[LDA] B1 HfC: cell length a = 4.579 Å, density = 13.18 g/cm^3, avg. NN distance rNN = 2.289 Å, shortest bond length from Hf to its first coordination sphere = 2.289 Å, maximum first-shell Hf–neighbour separation r_max = 2.289 Å; vs expt.: a = 4.636 Å (B1 (NaCl), MC_x), density 12.7 g/cm³ (ceramic, 298 K)